First-principles data

ωB97X-D3(BJ) predicts that the reactant complex (RC) for the ligand-exchange reaction SnCl2 + Al(CH3)3 → Sn(CH3)Cl + Al(CH3)2Cl in the gas phase (singlet) has a Al-Cl distance (bond that the reaction forms) of 4.36 Å and a Al-Cl Mayer bond order (bond that the reaction forms) of 0.00.
PBE0-D3(BJ)//ωB97X-D3(BJ) gives gas-phase dissociative attachment (e + SiCl3(NSi2H6) → NSi2H6 + SiCl3⁻) (remark: not checked against measurements) a thermochemical threshold energy at 0 K of 1.95 eV.
r2SCAN+rVV10 gives an unsupported (111) nanosheet comprising 5 cationic layers of orthorhombic Pca21-HfO2 (polar axis c, with 1 × (NH2⁻ added on the positive face and H⁺ added on the negative face) per 45 Å² cell) (remark: not checked against measurements) a spacing between cation layers 1 and 2 (counted from the polarization's positive face) of 2.955 Å, a spacing between cation layers 2 and 3 (counted from the polarization's positive face) of 2.932 Å, a spacing between cation layers 3 and 4 (counted from the polarization's positive face) of 2.942 Å and a spacing between cation layers 4 and 5 (counted from the polarization's positive face) of 2.927 Å.
r2SCAN+rVV10 gives Hf0.5Zr0.5O2:Be (Pca2₁, 3.12% cation-site substitution, 1.56% of O sites vacant for charge balance) ((001) film at +2% biaxial strain, one quasi-random Zr16Hf15BeO63 cell, single domain, axis 1 the long one and 3 along the polarization as counted from fluorite) (remark: not checked against measurements) a piezoelectric constant e33 of -1.91 C/m², a piezoelectric constant e31 of -2.59 C/m², a piezoelectric constant e32 of -1.78 C/m², a piezoelectric constant e15 of -0.46 C/m² and a piezoelectric constant e24 of 0.51 C/m².
LAK on r2SCAN geometries gives an O atom (bonded to 2 Ga and 1 Zn; 3.46 Å from the defect) at interstitial H (charge -1; as a hydroxyl; nearest metals Ga at 2.3 Å, Zn at 2.5 Å, Zn at 2.8 Å, Zn at 2.9 Å and Zn at 3.0 Å) in non-crystalline Ga-Zn oxide of metal composition Ga:Zn = 1:1 (remark: such values missed their lab check; a learned potential made the glass; metals trap two of the electrons, and in HSE06 such forms are almost never as stable as charge +1; includes a lasting rearrangement of the glass; the sign means little, as η is near 1) a quadrupole coupling C_Q of ¹⁷O of 4.13 MHz.
GGA-PBEsol gives a 5-atom Ru cluster on a free monolayer of MoS2, with one top S in 16 missing (lowest form found, unreacted with the surface) (remark: the same calculation in r2SCAN+rVV10 missed its lab check; each separated part has a vacancy of its own) a binding energy per atom against isolated adatoms (positive if bound) of 0.13 eV and an energy to split into adsorbed clusters of 3 and 2 atoms of 0.78 eV.
PBE0-D3(BJ)//ωB97X-D3(BJ) gives the gas-phase ion-pair formation e⁻ + SiH2(PMe3) → SiH(PMe3)⁺ + H⁻ + e⁻ (remark: not checked against measurements) a thermochemical threshold energy at 0 K of 8.84 eV.
r²SCAN gives an O atom (neighbours Zn at 1.95 Å (which has 4 O), Zn at 1.95 Å (4 O), Zn at 2.02 Å (4 O), In at 2.26 Å (6 O); 2.46 Å from the defect) at an O vacancy holding two H (charge +1; as two H on metals; the missing O was bonded to 2 In and 1 Ga; nearest metals Ga at 1.7 Å, In at 2.1 Å, Zn at 3.1 Å, In at 3.3 Å and Zn at 3.3 Å) in amorphous In-Ga-Zn oxide (In:Ga:Zn = 5:1:6) (remark: a learned potential made the glass; the structure isn't a minimum in HSE06; this form is never the stable one in HSE06) a net s spin on the atom (in its PAW sphere) of 0.005 electrons and a net p spin on the atom (in its PAW sphere) of 0.098 electrons.
PBEsol ΔSCF on r2SCAN+rVV10 geometries predicts that an N atom (bonded to 2 C and Zr; one of 2 alike) of intact adsorbed ZrCp(NMe2)3 on Ru(0001), with a quarter layer of O in hcp hollows (2×2) (coverage 0.99 per nm²) (remark: its lab check passed, but had no case like this; the hole is probably overscreened in this small cell) has a core-level N 1s binding energy (from the Fermi level, calibrated to one measured line) of 397.79 eV.
binary-encounter-Bethe (BEB) theory on Hartree-Fock orbitals with an ωB97M-V threshold gives gaseous AlMe2(GeH3) (name: (germyl)dimethylaluminium) (remark: not checked against measurements) an electron-impact ionization rate coefficient (Maxwellian electrons, kT = 2 eV) of 4.7e-16 m³/s, an electron-impact ionization rate coefficient (Maxwellian electrons, kT = 3 eV) of 3.6e-15 m³/s, an electron-impact ionization rate coefficient (Maxwellian electrons, kT = 5 eV) of 2.2e-14 m³/s and an electron-impact ionization rate coefficient (Maxwellian electrons, kT = 10 eV) of 1.1e-13 m³/s.
r²SCAN predicts that silicon dioxide (space group P3_121) (α-quartz structure, in tension along [10-1-1], other stresses relaxed) (remark: the indices depend on the axes' setting, which may be turned 180° about c from the usual one) has a true tensile stress (at 1% tensile strain) of 1.30 GPa, a true tensile stress (at 2.5% tensile strain) of 3.14 GPa, a true tensile stress (at 3.8% tensile strain) of 4.63 GPa, a true tensile stress (at 4.4% tensile strain) of 4.88 GPa and a true tensile stress (at 4.7% tensile strain) of 5.06 GPa.
r²SCAN gives the 10 O atoms (those within 4 Å of the defect) at an O vacancy (charge 0; the missing O was bonded to 1 In, 1 Ga and 1 Zn; nearest metals In at 1.1 Å, Zn at 1.8 Å, Ga at 2.9 Å, Zn at 3.1 Å and Zn at 3.3 Å) in amorphous In-Ga-Zn oxide (In:Ga:Zn = 1:1:4) (remark: not checked against measurements; a learned potential made the glass) a mean initial-state O 1s binding-energy shift (relative to the same atoms without the defect) of -0.04 eV.
optB88-vdW//rev-vdW-DF2 predicts that dissociation of adsorbed SiH3OC(CH3)(CHC(CH3)(O)) into adsorbed SiH2OC(CH3)(CHC(CH3)(O)) and an adsorbed H atom on the (211) surface of Rh (remark: the same calculation in rev-vdW-DF2 missed its lab check; it probably has a faster way to split; the saddle is mainly another motion than the bond's breaking) has an energy of the transition state relative to the gas-phase reactant of -2.31 eV.
r²SCAN predicts that wurtzite Ga0.75Sc0.25N containing 16.7 at.% yttrium relative to total cations (stress-free, one quasi-random Ga28Sc12Y8N48 cell, uniform polarization reversal through the layered hexagonal structure) (remark: the same calculation in r2SCAN+rVV10 missed its lab check; real films switch at far lower fields) has an intrinsic coercive field from the path's steepest slope (forward) of 16.8 MV/cm and an intrinsic coercive field from the path's steepest slope (backward) of 17.9 MV/cm.
DD-PBE0 on HSE06 geometries gives an oxygen divacancy in hafnon (hafnium orthosilicate) (charge -3, spin 1/2, about C1 symmetry, nucleus: O with 1 Si at 1.71 Å and 2 Hf at 2.08 to 2.17 Å, 3.76 Å from the atom with the most spin) an isotropic ¹⁷O hyperfine coupling a of -22.5 MHz, an axial ¹⁷O hyperfine coupling b (A∥ = a + 2b) of -2.63 MHz and a net spin on the atom (in its Voronoi cell) of 0.020 electrons.
rev-vdW-DF2 gives CuCp adsorbed on Cu(111) a net Bader charge on the adsorbate of 0.01 e, a work function change on adsorption (one adsorbate per 0.9 nm²) of -0.30 eV and a highest harmonic wavenumber of the adsorbate of 3158 cm-1.
ωB97M-V//ωB97X-D3(BJ) predicts that the gas-phase ion-pair formation e⁻ + MoCp2H2 → MoCpH2⁺ (rearranged) + Cp⁻ + e⁻ (remark: not checked against measurements) has a thermochemical threshold energy at 0 K of 9.74 eV.
PBEsol on r2SCAN+rVV10 geometries predicts that a free-standing (101) slab of tetragonal (P42/nmc) ZrO2 with 6 cation layers (indexed on a 3.6 × 3.6 × 5.2 Å cell, bare, doped with 2 La for Zr and 1 O vacancy per 45 Å² cell, dopants in the second cation layer) (remark: the same calculation in r2SCAN+rVV10 missed its lab check; the doped film is only metastable; the doped film is only metastable with the dopants in the middle) has a segregation energy from the film's middle (negative if favorable) of -0.382 eV per La.
ωB97M-V/SMD//B3LYP-D4 predicts that the first transition state in the aqueous cleavage of the Si-C bond of Si(OSiH3)3-CH3 (a cluster model of a low-k organosilicate) by NH2O⁻ (3 further explicit waters, etchant at 1 mol/L, associative path; at this point: Si-O forms) has a Si-C Wiberg bond order (bond to the leaving group) of 0.81, an intrinsic atomic orbital charge on the central Si of 1.79 e, an intrinsic atomic orbital charge on the leaving C of -0.91 e and a Si-O Wiberg bond order (forming bond) of 0.15.
optB88-vdW//rev-vdW-DF2 gives the reaction Mo(N(CH3)2)4* → Mo(CH3NCH2)(N(CH3)2)3* + H* on Mo(110) (remark: this method puts whole depositions too far uphill) a reaction energy (each species adsorbed separately) of -1.07 eV.
PBE0-D3(BJ)//ωB97X-D3(BJ) gives the gas-phase ligand exchange TaBr5 + SiH3N(CH3)2 → Ta(N(CH3)2)Br4 + SiH3Br (remark: not checked against measurements) a reaction enthalpy at 298 K of -38.2 kJ/mol.
r²SCAN predicts that an O atom (neighbours In at 2.02 Å (which has 5 O), In at 2.15 Å (6 O), In at 2.17 Å (5 O)) in In2O3 with an amorphous structure (defect-free, quenched sample 2) (remark: not checked against measurements; a learned potential made the glass) has an initial-state O 1s binding-energy shift (relative to its element's mean in the defect-free film) of -0.09 eV.
r²SCAN predicts that a free-standing 0.68 nm thick (110) film of iridium (space group Fm-3m) (5 atomic layers, with 9.5 O atoms/nm² adsorbed in an ordered layer on the top face, 300 K, current along [1-10]) (remark: not checked against measurements) has a ballistic conductance per width (Fermi level shifted by -0.2 eV) of 10.2 G₀/nm, a ballistic conductance per width (Fermi level shifted by -0.1 eV) of 10.1 G₀/nm, a ballistic conductance per width (Fermi level shifted by +0.1 eV) of 11.8 G₀/nm and a ballistic conductance per width (Fermi level shifted by +0.2 eV) of 14.2 G₀/nm.
scalar-relativistic r2SCAN predicts that a pair of neutral Be and I atoms in vacuum (lowest electronic state found, spin-unrestricted) has a net number of unpaired spins (0.125 Å apart) of 1, a net number of unpaired spins (0.15 Å apart) of 1, a net number of unpaired spins (0.2 Å apart) of 1, a net number of unpaired spins (0.25 Å apart) of 1, a net number of unpaired spins (0.35 Å apart) of 1 and a net number of unpaired spins (0.4 Å apart) of 1.
r2SCAN+rVV10 gives a metal-ferroelectric-metal stack of (001)-oriented P4mm PbTiO3 and V(001) electrodes at zero bias (16 cation planes thick, ending in TiO2 below and PbO above, bcc V strained to fit the film, abrupt single-domain model, polarized toward the top interface) (remark: the same calculation in HSE06 missed its lab check; the electrode is strained by up to 7.9%; carriers spilled into the film in r2SCAN+rVV10, so barriers and fields reflect a pinned band edge, not the interface) an electron barrier (interface that the polarization points away from) of -0.06 eV, an electron barrier (interface that the polarization points toward) of 0.05 eV, a hole barrier (interface that the polarization points away from) of 2.12 eV and a hole barrier (interface that the polarization points toward) of 2.01 eV.
ωB97M-V//ωB97X-D3(BJ) predicts that the gas-phase dissociative electron attachment e⁻ + GeMe3(CH2Ph) → GeMe2(CH2Ph) + CH3⁻ (remark: not checked against measurements) has a thermochemical threshold energy at 0 K of 3.37 eV.
GGA-PBEsol gives pseudomorphic Nb on Au(100) (remark: the same calculation in r2SCAN+rVV10 missed its lab check on wetting) an energy per atom to add monolayer 1 from the unstrained bulk metal (negative if it wets) of 0.81 eV, an energy per atom to add monolayer 2 from the unstrained bulk metal of -0.27 eV, an energy per atom to add monolayer 3 from the unstrained bulk metal of 0.31 eV, a change in surface energy from the first monolayer, against the bulk metal of 1.57 J/m² and an energy per atom to bury the first monolayer under the substrate's top layer of -1.27 eV.
r2SCAN+rVV10 predicts that the etch step (*Si)2(*SiH)Si(OH) + HF(g) → (*Si)(*SiH)SiF(OH) + *SiH (HF breaking the Si-Si back bond) on Si(100)-(2×1), with one H on each dimer atom (1.18 nm² cell) has a zero-point correction to the activation barrier (from the adsorbed state) of -0.13 eV, a zero-point correction to the transition-state energy (relative to the separated reactants) of -0.05 eV, a zero-point correction to the adsorption energy before reaction of 0.09 eV and a zero-point correction to the reaction energy (from the separated reactants to the product) of 0.03 eV.
ωB97X-D3(BJ) predicts that gaseous POF⁻ (doublet, anion of: fluorooxophosphorus) has a P-O distance of 1.514 Å, a P-F distance of 1.694 Å and a F-P-O angle of 106 degrees.
HSE06 on r2SCAN+rVV10 geometries gives Pbcn-phase HfO2 with Fe substituting 18.8% of the cations, compensated by O vacancies at 4.69% of O sites (stress-free, one quasi-random Hf26Fe6O61 cell) (remark: not checked against measurements) a theoretical band gap (counting any defect levels) of 3.63 eV.
B2GP-PLYP-D3(BJ)//ωB97X-D3(BJ) predicts that Cl atom loss from gaseous HfCl2Br to form HfClBr (remark: not checked against measurements) has a bond dissociation energy at 0 K of 5.21 eV.
DD-PBE0 gives oxygen vacancy in amorphous In–Ga–O (In:Ga = 1:2) (180-atom sample no. 1, Fermi level at the conduction band minimum, against ½O2) (remark: a learned potential made the glass; not checked against measurements; corrected for the glass's own relaxation) a formation energy at the most stable site (charge +2) of 2.96 eV.